Computed values

- monoclinic Ca2Au7Ga2 in C2/m: r2SCAN meta-GGA DOS(E_F) (with SOC) 0.34 per eV per atom
- monoclinic Ba3Au3Ga in C2/m: r2SCAN meta-GGA DOS(E_F) (with SOC) 0.64 per eV per atom
- hexagonal ZrRhIr in P63/mmc: r2SCAN meta-GGA DOS(E_F) (with SOC) 0.55 per eV per atom, binding energy per atom relative to free atoms (SOC included) 6.53 eV/atom
- monoclinic Pd2Pt8Cu in C2/m: r2SCAN meta-GGA DOS(E_F) (with SOC) 1.21 per eV per atom
- tetragonal Pa2Pt4BeSi3 in P-4m2: r2SCAN meta-GGA DOS(E_F) (with SOC) 0.58 per eV per atom
- Ba2AuAl6Si4 in R-3m: r2SCAN meta-GGA DOS(E_F) (with SOC) 0.16 per eV per atom
- monoclinic NaCu2HgCl6 in C2/c: r2SCAN+U+rVV10 DOS(E_F) (with SOC) 0.23 per eV per atom
- Zr5Bi3S in P63/mcm: r2SCAN meta-GGA DOS(E_F) (with SOC) 0.46 per eV per atom